First-principles data

am-Al2O3 with a surface OH concentration of 7.2 per nm², I atom (bonded to Si) of intact adsorbed SiI4, coverage 0.90 per nm²
functional: PBEsol ΔSCF on r2SCAN+rVV10 geometries
remark: its lab check passed, but had no case like this; one small patch, and a learned potential made the glass; the surface is metastable, as it has a lower form; at best metastable, as a reacted form is lower
I 3d5/2 BE (vs. E_vac of the adsorbate-free surface, one-point calibration to experiment): 623.52 eV

0.25 ML O(hcp)/Ru(0001)-(2×2), I atom (bonded to Si, and to Ru of the surface) of intact adsorbed SiH2I2, coverage 0.99 per nm²
functional: RPBE ΔSCF on r2SCAN+rVV10 geometries
remark: its lab check passed, but had no case like this; at best metastable, as a reacted form is lower
I 3d5/2 BE (vs. E_F, one-point calibration to experiment): 619.45 eV